Simulation summary

TiNb3C4 (201) surface (Cmmm, #65)
functional: r2SCAN
surface energy σ: 1.6 J m⁻²

NbMo4 (R-3m, #166)
functional: r2SCAN
rigidity modulus: 112 GPa
Young's modulus: 293 GPa

CuZn2AlSe4 (I-42m, #121)
functional: Boltzmann equation in the hybrid HSE06
coherence (tunnelling) conductivity normalised to total κ_L at 300 K (HSE06 + BTE): 1.67 %
ratio of largest to smallest principal lattice thermal conductivity at 300 K from the phonon Boltzmann equation at the HSE06 level: 1.09
κ_L along the lowest-κ direction at 300 K (HSE06, BTE): 7.47 W/m-K
HSE06 average phonon linewidth-to-frequency ratio at 300 K: 1.5 %
Tr(κ_ph)/3 at 300 K at the HSE06 level: 7.69 W/m-K

InAsS (Pnma, #62)
functional: rev-vdW-DF2
remark: with a line 94% as strong at 191 cm⁻¹
position of the strongest Raman peak above 50 cm⁻¹: 62 1/cm

tetragonal BaO2 (I4/mmm)
functional: r2SCAN0
electronic contribution to the dielectric constant: 3.13
min. optical phonon freq. (Γ point): 176 1/cm
maximum zone-center phonon frequency with LO-TO splitting: 979 1/cm

Ti4V3Mn5 (Amm2, #38)
functional: r2SCAN
ρ_calc: 6.04 g/cm³
signed distance to the hull of all other phases (positive above): 24 meV/atom
E_coh per atom: 4.21 eV per atom
DOS at E_F: 0.48 per eV per atom

BaMg2O3 (Immm, #71), temperature: 900, carriers: electrons, doping: 19
functional: AMSET, without screening, in r2SCAN with spin-orbit coupling
μ_e (AMSET, 900 K): 4 cm2/V·s
Seebeck coefficient calculated with AMSET at 900 K and an electron concentration of 10¹⁹ cm⁻³: -370 μV K⁻¹
peak n-type thermoelectric power factor S²σ at 900 K from AMSET: 2.6 μW/(cm K²)

normal spinel magnesium indium oxide
functional: r2SCAN+U
bulk modulus B: 148 GPa

Ni5Ru2 (201) surface (C2/c, #15)
functional: r2SCAN
surface energy σ: 2.2 J m⁻²

Y4BS3 (Cmmm, #65)
functional: r2SCAN
formation energy: -1.9 eV per atom

dicalcium hexaborate (P21/c, #14)
functional: r2SCAN
bulk modulus B: 99 GPa

barium cerium(IV) phosphate (C2/m, #12)
functional: r2SCAN+rVV10
formation energy: -3.1 eV per atom

ordered Cd0.5Zn0.5Te0.25Se0.75 (C2, #5)
functional: r2SCAN with independent particles and HSE06's gap, at long wavelengths
independent-particle birefringence Δn in the long-wavelength limit: 0.025
zero-frequency IPA refractive index n(0): 2.55

Mg2Pd3In (01-12) surface (R-3m, #166)
functional: r2SCAN
surface energy σ: 1.1 J m⁻²

BaSe2S (P21), temperature: 300, bands: hse06, carriers: holes, doping: 19
functional: strained cells' stresses (r2SCAN)
longitudinal (P-wave) modulus fed into AMSET: 65 GPa

TiSn2O4 (P42/mbc, #135), gap: own, wavelength: 589, thickness: 500
functional: r2SCAN with independent particles and r2SCANh's gap
polarization anisotropy of the absorption onset: 0.57 eV
abs. coeff. (589 nm): 1.42 per μm
theoretical maximum solar cell efficiency for a film 500 nm thick: 19.2 %
ε_∞ (IPA): 6.08

GeSeS (P21/c), (100) surface
functional: r2SCAN
valence band maximum below the vacuum level: 6.4 eV

Cu2SiO3 (Cmc21, #36)
functional: HSE06
calculated electronic band gap: 3.0 eV

Au5ZnIn (Cmcm, #63)
functional: r2SCAN
bulk modulus B: 126 GPa

LuInO3 (P63cm)
functional: PBE0
calculated electronic band gap: 4.1 eV

AgCuGa2Te2Se2 (120) surface (C2, #5)
functional: r2SCAN+rVV10
surface energy σ: 0.5 J m⁻²

Cu2ZnSiTeS3 (Cm, #8)
functional: HSE06
calculated E_g^dir: 1.90 eV

Si2BAs (I-42d, #122)
functional: LDA
reflectivity at 58.4 nm (TDDFT): 9.7 %
reflectivity at 30.4 nm (TDDFT): 0.24 %
TD-DFT optical penetration depth δ_p at λ = 58.4 nm: 45.7 nm
TD-DFT optical penetration depth δ_p at λ = 30.4 nm: 106.0 nm

Fe2MoAl (Fm-3m), double counting: fixed, kelvin: 600
functional: r2SCAN+DMFT at 600 K with a fixed double counting
share of the density of states projected onto magnetic ions at the poorer gap edge in dynamical mean-field theory (0 if there is no gap or a wide band sets it): 0.00 %